Computed values

compound, system, theory, remark, sum of the two in-plane components of the infrared intensity per cell [km/mol]
α-cristobalite SiO2(101) with 4.9 single silanols per nm², "band of the O-H stretch of hydrogen-bonded OH bonded to Si (one mode per cell) at the reacting site after the step O-SiMe3* + MgCp2 → O-Mg(C5H5)* + Si(C5H5)Me3 (earlier: SiMe3(NMe2) binds at O-H and loses NMe2 as HNMe2), 1.6 nm² cell", DFT-PBEsol, "not checked against measurements; the product may have lower forms; rough, from few k-points", 1300